Simulation summary

According to PBE+U, AgPbCrF$_6$ (P$\bar{3}$1c, #163) has a heat of formation of -2.54 eV/atom.